crystal; case; functional; remark; C_Q(¹¹⁵In) [MHz]
amorphous InGaZnO4 of low density (4.75 g/cm³); "In atom (bonded to 5 O; 4.00 Å from the defect) at interstitial H (charge -1; as a hydroxyl; nearest metals Zn at 2.4 Å, In at 2.6 Å, In at 2.6 Å, In at 2.9 Å and Zn at 3.2 Å)"; HSE06 on r²SCAN geometries; "such values missed their lab check, which had only other elements; a learned potential made the glass; it may ionize in a larger cell; metals trap two of the electrons, and in HSE06 such forms are almost never as stable as charge +1"; 159